Calculated properties

Formula & Space group & Theory & Enthalpy of formation [eV per atom] \\
\hline
YZrC2 & P4/mmm & OFR2 & -0.58 \\
Cd2Ge2P3Sb & C2 & HSE & -0.10 \\
W4GeSi7 & Pmm2 & BEEF-vdW & -0.25 \\
PtNi2Zn & I-4m2 & r²SCAN & -0.26 \\
BaMg2P2 & P-3m1 & GGA-PBEsol & -0.96 \\
MgCd4S5 & R3m & mBEEF & -0.93 \\
Cd2Hg2Se3Te & Pm & vdW-DF2 & -0.28 \\
NaIrF6 & R-3 & r2SCAN+rVV10 & -2.08 \\
AlPO3Se & P1 & SevenNet-l3i5 (machine-learned potential) & -2.00 \\
Hg3CdSe2Te2 & R3m & GGA-PBEsol & -0.24 \\
LuVO4 (lutetium vanadate) & P2/c & GGA-PBEsol & -2.97 \\
TiSiC2 & P-4m2 & BEEF-vdW & -0.09 \\
LuNbO4 (lutetium orthoniobate) & P4/nbm & GGA-PBEsol & -3.19 \\
InGaBP3 & Cm & GGA-PBEsol & -0.18 \\
Rb3MoO3F3 & R3 & LDA & -2.72 \\
Au3AgZn2 & P4/mmm & LDA & -0.20 \\
AsSeI & P21/m & RPA@r2SCAN & -0.24 \\
La2Pt2O3N & Fmmm & HSE & -1.53 \\
YRu2Cu2C & P4/mmm & r2SCAN+SOC & -0.13 \\
RbCdAlBr6 & P312 & PET-OMAD-S (machine-learned potential) & -1.29 \\
MgHg4Te5 & R3m & r²SCAN & -0.37 \\
Zr2TaCN & C2 & HSE & -1.09 \\
K2LuAlO4 & P2/m & GGA-PBEsol & -2.53 \\
In3Al2As5 & R3m & r²SCAN & -0.46 \\
Ru2Rh4InGa5 & I4/mmm & r²SCAN & -0.57 \\
AuPbSb & F-43m & RPA@r2SCAN & 0.01 \\
Ga2Al2Te3S3 & Cm & rVV10 & -0.61 \\
In2Ga2Al3As7 & R3m & PET-OMat-S (machine-learned potential) & -0.34 \\
L12 Cu3Ag & Pm-3m & OFR2 & 0.09 \\
LaPtP & P-6m2 & r2SCAN-L & -1.47 \\
Ga2AlNAs2 & P3m1 & r²SCAN & -0.25 \\
Li2InAlS4 & I-4 & r²SCAN & -1.32 \\